orthorhombic Ag1 Co1 In4 Ni5 Pd1 (space group Pmm2, #25) / SevenNet-0 (machine-learned potential) (remark: doubtful: the cell and its end members may not have kept one structure) / energy of mixing from PdNi6AgIn4 and PdCo6AgIn4 in the Pmm2 structure: 12.35 meV/atom